First-principles data

1. Cl at the Σ5 (210)[001] symmetric tilt grain boundary in fcc Cu, one solute atom per 0.86 nm²: RPBE (remark: the same calculation in r2SCAN missed its lab check) lowest segregation energy, referenced to a substitutional site in bulk Cu (negative values favour segregation) -1.03 eV
2. aqueous [Au(SO3)2]³⁻, linear, singlet, ligand bound by 2 S; ligand, in any protonation state: sulfite: ωB97M-V/SMD//B3LYP-D4 with 12 explicit outer waters total outer-water charge (IAO) -0.74 e
3. amorphous InGaZnO4 of low density (5.53 g/cm³), O atom (bonded to 1 In and 2 Ga at 1.86 to 2.20 Å), defect-free, quenched sample 1: HSE06 on r2SCAN geometries (remark: such values missed their lab check; a learned potential made the glass) nuclear quadrupole coupling constant C_Q of ¹⁷O 4.38 MHz
4. Mg substituted at the Ta position in non-crystalline Ta₅₀N₃₂O₁₈, mean of the per-site values: r2SCAN (remark: not checked against measurements; a learned potential made the glass) substitution energy with bulk Mg and bulk Ta as reference states 0.14 eV